Computed values

alpha-ThCl4 (100), 12.9 Å thick film by r2SCAN+D4 → ionization potential 8.63 eV
iron niobium oxide FeNb2O6 in C2/m, (001) slab, 11.9 Å thick film by r2SCAN → ionization potential 3.66 eV
CoPSe (001) in P2_13, 8.3 Å thick film by r2SCAN+rVV10 → ionization potential 5.20 eV
ordered Sn0.5Ge0.5S0.75Se1.25, nanosheet by r2SCAN+rVV10 (remark: doubtful) → ionization potential 6.41 eV